- monoclinic hafnium oxide [P2_1/c, No. 14], Li_i–Sn_Hf center, q = +1: r2SCAN (remark: such values missed their lab check) initial-state ΔEB(O 1s), defective minus perfect crystal, for a single atom 1.7 Å from the defect centre (lower signed value of 2 site types there) 0.46 eV, initial-state chemical shift of the oxygen 1s binding energy, referenced to the perfect lattice, for the atom with the higher value of 2 distinct kinds lying 1.7 Å from the centre of the defect 0.55 eV, ΔEB(O 1s) w.r.t. perfect bulk (initial-state approx., 1 atom, 1.8 Å from defect center) 0.39 eV, ΔEB(O 1s) w.r.t. perfect bulk (initial-state approx., 1 atom, 2.4 Å from defect center) -0.15 eV, initial-state ΔEB(O 1s), defective minus perfect crystal, for a single atom 2.8 Å from the defect centre (lower signed value of 2 site types there) 0.28 eV, initial-state chemical shift of the oxygen 1s binding energy, referenced to the perfect lattice, for the atom with the higher value of 2 distinct kinds lying 2.8 Å from the centre of the defect 0.37 eV
- A-lanthanum oxide, Y_La–Hf_La center, O site (4 × La, 2.37–2.45 Å), q = +1: r2SCAN (remark: such values missed their lab check) ΔEB(O 1s) w.r.t. perfect bulk (initial-state approx., 1 atom, 1.3 Å from defect center) 0.25 eV, average change in oxygen 1s binding energy from its perfect-crystal value for 2 atoms 2.2 Å from the defect center (initial-state approximation) 0.22 eV, average change in oxygen 1s binding energy from its perfect-crystal value for 2 atoms 2.6 Å from the defect center (initial-state approximation) 0.34 eV, ΔEB(O 1s) w.r.t. perfect bulk (initial-state approx., 1 atom, 2.9 Å from defect center) -0.19 eV, ΔEB(O 1s) w.r.t. perfect bulk (initial-state approx., 1 atom, 3.1 Å from defect center) 0.35 eV, ΔEB(O 1s) w.r.t. perfect bulk (initial-state approx., 1 atom, 4.5 Å from defect center) -0.14 eV
- HfZrO4 [Pc], Al on Hf's site next to Ta on Hf's site, polar orthorhombic phase, Hf and Zr in alternate (001) planes, charge 0: r2SCAN (remark: such values missed their lab check) ΔEB(O 1s) w.r.t. perfect bulk (initial-state approx., 1 atom, 1.0 Å from defect center) -0.10 eV, ΔEB(O 1s) w.r.t. perfect bulk (initial-state approx., 1 atom, 1.6 Å from defect center) -0.04 eV, initial-state ΔEB(O 1s), defective minus perfect crystal, for a single atom 2.4 Å from the defect centre (lower signed value of 2 site types there) -0.33 eV, initial-state chemical shift of the oxygen 1s binding energy, referenced to the perfect lattice, for the atom with the higher value of 2 distinct kinds lying 2.4 Å from the centre of the defect 0.14 eV, ΔEB(O 1s) w.r.t. perfect bulk (initial-state approx., 1 atom, 2.7 Å from defect center) -0.20 eV, ΔEB(O 1s) w.r.t. perfect bulk (initial-state approx., 1 atom, 2.8 Å from defect center) -0.15 eV
- beta-gallium oxide [C2/m, No. 12], Ga_i–Ca_Ga center, Ga site (6 × O, 1.94–2.07 Å), q = 0: r2SCAN (remark: such values missed their lab check) ΔEB(O 1s) w.r.t. perfect bulk (initial-state approx., 1 atom, 3.2 Å from defect center) -0.37 eV, ΔEB(O 1s) w.r.t. perfect bulk (initial-state approx., 1 atom, 3.4 Å from defect center) -0.85 eV, ΔEB(O 1s) w.r.t. perfect bulk (initial-state approx., 1 atom, 3.9 Å from defect center) -0.58 eV, ΔEB(O 1s) w.r.t. perfect bulk (initial-state approx., 1 atom, 6.3 Å from defect center) 0.50 eV
- alpha-quartz silica, Li_i–Ge_Si center, q = -1: r2SCAN (remark: such values missed their lab check) initial-state ΔEB(O 1s), defective minus perfect crystal, for a single atom 1.4 Å from the defect centre (lower signed value of 2 site types there) -1.80 eV, initial-state chemical shift of the oxygen 1s binding energy, referenced to the perfect lattice, for the atom with the higher value of 2 distinct kinds lying 1.4 Å from the centre of the defect -1.71 eV, ΔEB(O 1s) w.r.t. perfect bulk (initial-state approx., 1 atom, 2.1 Å from defect center) -1.99 eV, ΔEB(O 1s) w.r.t. perfect bulk (initial-state approx., 1 atom, 2.4 Å from defect center) -3.91 eV, average change in silicon 2p binding energy from its perfect-crystal value for 2 atoms 2.9 Å from the defect center (initial-state approximation) -1.19 eV, ΔEB(O 1s) w.r.t. perfect bulk (initial-state approx., 1 atom, 3.3 Å from defect center) -0.30 eV
- alpha-alumina, v_O–Ca_Al center, q = +1: r2SCAN (remark: such values missed their lab check) initial-state ΔEB(O 1s), defective minus perfect crystal, for a single atom 2.4 Å from the defect centre (lower signed value of 2 site types there) -0.27 eV, initial-state chemical shift of the oxygen 1s binding energy, referenced to the perfect lattice, for the atom with the higher value of 2 distinct kinds lying 2.4 Å from the centre of the defect -0.04 eV, initial-state O 1s core-level binding energy shift relative to the pristine crystal, averaged over 2 atoms at 2.5 Å from the defect center (lower value of 2 inequivalent site types at that distance) -0.45 eV, initial-state chemical shift of the oxygen 1s binding energy, referenced to the perfect lattice, for the atom with the higher value of 2 distinct kinds lying 2.5 Å from the centre of the defect 1.03 eV, ΔEB(O 1s) w.r.t. perfect bulk (initial-state approx., 1 atom, 2.6 Å from defect center) 0.81 eV, ΔEB(O 1s) w.r.t. perfect bulk (initial-state approx., 1 atom, 2.7 Å from defect center) 0.94 eV
- baddeleyite (zirconia), F_O–Cl_O center, O site (3 × Zr, 2.05–2.16 Å), q = 0: r2SCAN (remark: such values missed their lab check) initial-state ΔEB(O 1s), defective minus perfect crystal, for a single atom 3.7 Å from the defect centre (lower signed value of 2 site types there) 0.08 eV, initial-state chemical shift of the oxygen 1s binding energy, referenced to the perfect lattice, for the atom with the higher value of 2 distinct kinds lying 3.7 Å from the centre of the defect 0.19 eV, ΔEB(O 1s) w.r.t. perfect bulk (initial-state approx., 1 atom, 4.0 Å from defect center) 0.00 eV, ΔEB(O 1s) w.r.t. perfect bulk (initial-state approx., 1 atom, 5.6 Å from defect center) 0.37 eV
- cubic scandium oxide, v_O–F_O center, q = -3: r2SCAN (remark: such values missed their lab check) ΔEB(O 1s) w.r.t. perfect bulk (initial-state approx., 1 atom, 2.0 Å from defect center) -0.43 eV, ΔEB(O 1s) w.r.t. perfect bulk (initial-state approx., 1 atom, 3.0 Å from defect center) -0.62 eV, ΔEB(O 1s) w.r.t. perfect bulk (initial-state approx., 1 atom, 3.2 Å from defect center) -0.30 eV, initial-state ΔEB(O 1s), defective minus perfect crystal, for a single atom 3.3 Å from the defect centre (lower signed value of 2 site types there) -0.40 eV, initial-state chemical shift of the oxygen 1s binding energy, referenced to the perfect lattice, for the atom with the higher value of 2 distinct kinds lying 3.3 Å from the centre of the defect -0.34 eV, ΔEB(O 1s) w.r.t. perfect bulk (initial-state approx., 1 atom, 3.8 Å from defect center) -0.48 eV
- HfSiO4 [I41/amd], N on O's site next to Si on Hf's site, charge +3: r2SCAN (remark: such values missed their lab check) ΔEB(O 1s) w.r.t. perfect bulk (initial-state approx., 1 atom, 2.9 Å from defect center) 1.99 eV, ΔEB(O 1s) w.r.t. perfect bulk (initial-state approx., 1 atom, 3.3 Å from defect center) 0.84 eV, average change in oxygen 1s binding energy from its perfect-crystal value for 2 atoms 3.7 Å from the defect center (initial-state approximation) 0.56 eV, ΔEB(O 1s) w.r.t. perfect bulk (initial-state approx., 1 atom, 3.8 Å from defect center) 1.33 eV, ΔEB(O 1s) w.r.t. perfect bulk (initial-state approx., 1 atom, 5.4 Å from defect center) 1.68 eV
- bixbyite yttrium oxide, N_O–Ge_Y center, charge state -2, at the Y site with 6 O neighbors at 2.28 Å: r2SCAN (remark: such values missed their lab check) average change in oxygen 1s binding energy from its perfect-crystal value for 2 atoms 3.7 Å from the defect center (initial-state approximation) -0.49 eV, ΔEB(O 1s) w.r.t. perfect bulk (initial-state approx., 1 atom, 3.8 Å from defect center) -0.48 eV, ΔEB(O 1s) w.r.t. perfect bulk (initial-state approx., 1 atom, 4.0 Å from defect center) -1.22 eV